crystal; symmetry; theory; result
KPd2H; Fd-3m; PBEsol; average volume per atom 16.7 Å³ per atom
TiRu2AgAl2; Cmmm; r2SCAN+SOC; formation energy per atom -0.52 eV per atom